{"formula": "a-In-Ga-O (cation ratio In:Ga = 1:1)", "case": "Ga atom (bonded to 4 O at 1.80 to 1.86 Å), sample 1, generated by quenching, no defect introduced", "xc": "HSE06 on r2SCAN geometries", "remark": "such values missed their lab check; a learned potential made the glass", "NQCC C_Q for Ga-71 [MHz]": -22.2}
{"formula": "dried amorphous SiO2, with strained, exposed Si and 1.4 free OH per nm²", "case": "surface O atom (bonded to 2 Si, and to Mo of the adsorbate; 0.5 Å below the adsorbate-free surface's top heavy atom) beside intact adsorbed MoOCl4, coverage 0.69 per nm²", "xc": "PBEsol ΔSCF on r2SCAN+rVV10 geometries", "remark": "its lab check passed, but had no case like this; one small patch, and a learned potential made the glass; the surface is metastable, as it has a lower form; at best metastable, as a reacted form is lower", "oxygen 1s ionisation energy referred to the adsorbate-free surface's vacuum level after calibration against a single measured line [eV]": 537.78, "binding energy offset of the oxygen 1s photoemission peak from the substrate's own peak [eV]": -0.39}